DFT results

r²SCAN+rVV10 run on one N atom on free-standing pristine graphene (remark: bonds of the sheet break open; the atom probably desorbs more easily than it passes) finished: zero-point correction to the barrier to pass through the sheet from where it lands = 0.01 eV
r²SCAN+rVV10 run on Br/h-BN (one atom on a pristine free-standing monolayer) (remark: bonds of the sheet break open; the atom probably desorbs more easily than it passes) finished: zero-point correction to the barrier to pass through the sheet from where it lands = 0.02 eV
r²SCAN+rVV10 run on single sulfur atom on a pristine suspended single-layer 1H-WS₂ membrane (remark: bonds of the sheet break open; the guest pulls one of the sheet's atoms from its place; the atom probably desorbs more easily than it passes; changing places with one of the sheet's atoms may be far easier; changing places with one of the sheet's atoms is probably far easier) finished: zero-point correction to the barrier to pass through the sheet from where it lands = 0.03 eV
r²SCAN+rVV10 run on one S atom on suspended graphene with a hexagonal hexavacancy whose 6 edge carbons are substituted with O (remark: assumes that the spin changes freely) finished: zero-point correction to the barrier to pass through the sheet from where it lands = -0.03 eV